formula; system; theory; remark; quadrupole coupling C_Q of ⁶⁷Zn [MHz]
a-InGaZnO₄ obtained at a quenching rate of 3 K ps⁻¹; "Zn atom (bonded to 4 O; to 5 O without the defect; 2.79 Å from the defect) at an O vacancy (charge 0; the missing O was bonded to 1 In, 1 Ga and 1 Zn; nearest metals In at 1.7 Å, Zn at 2.0 Å, Ga at 2.1 Å, Zn at 2.8 Å and Ga at 3.1 Å)"; LAK on r²SCAN geometries; "such values missed their lab check; a learned potential made the glass; it may ionize in a larger cell"; 20.5